Computed values

At the HSE06 on r2SCAN geometries level, a Ga atom (bonded to 5 O; 3.91 Å from the defect) at interstitial H (charge +1; as a hydroxyl; nearest metals Ga at 2.5 Å, Zn at 2.5 Å, Zn at 2.9 Å, In at 3.1 Å and In at 3.4 Å) in amorphous InGaZnO4 of low density (5.24 g/cm³) (remark: such values missed their lab check; a learned potential made the glass; the sign means little, as η is near 1) shows a ⁷¹Ga quadrupole coupling C_Q (eQV_zz/h) of -12.5 MHz.